Task: estimate the r2SCAN+rVV10 result for an isolated Na adatom on H-covered Si(111) (H bound 1:1 to the top-layer Si atoms) (remark: may depend on the cell and k-mesh).
Answer: nearest H neighbor distance in the transition-state geometry of the most favorable hop 2.15 Å, perpendicular height at the transition state for the most favourable hop, referenced to the clean surface's highest atom 0.61 Å and unsigned Hirshfeld spin moment of the adatom in the transition state for the easiest hop 0.00 Bohr magnetons

Q: What does r2SCAN+rVV10 give for an isolated Al adatom on H-terminated 4H-SiC(0001) (one H per topmost Si) (remark: may depend on the cell and k-mesh)?
A: The nearest H neighbor distance in the transition-state geometry of the most favorable hop is 2.17 Å, the perpendicular height at the transition state for the most favourable hop, referenced to the clean surface's highest atom is 2.01 Å, the Bader charge at the transition state for the most favourable hop is 0.18 e and the unsigned Hirshfeld spin moment of the adatom in the transition state for the easiest hop is 0.71 Bohr magnetons.